First-principles data

* SrLa4Pt4 (No. 87): r2SCAN elastic stiffness C11 78.6 GPa, elastic stiffness C12 31.8 GPa, elastic stiffness C13 33.0 GPa, elastic stiffness C33 113 GPa, elastic stiffness C44 16.2 GPa, elastic stiffness C66 20.2 GPa
* SrLa2RhO6 (No. 14): r2SCAN elastic stiffness C44 49.1 GPa, elastic stiffness C55 35.1 GPa, elastic stiffness C66 70.4 GPa, elastic stiffness C15 0.1 GPa, elastic stiffness C25 21.3 GPa, elastic stiffness C35 -11.6 GPa